Computed values

Q: What does DFT-LDA give for CdZnTe2 (P3m1) (+3% biaxial strain in the (0001) plane, other dimensions held)?
A: The lowest zone-center optical phonon frequency (negative if imaginary) is 37.47 cm^-1.

Q: What does PBE+U give for Sr2NdV3O8 (C2/m)?
A: The unit-cell edge length a is 5.586 angstrom, the b-axis lattice constant is 5.636 angstrom, the cell length c is 11.99 angstrom and the lattice angle β of the conventional cell is 90.60 °.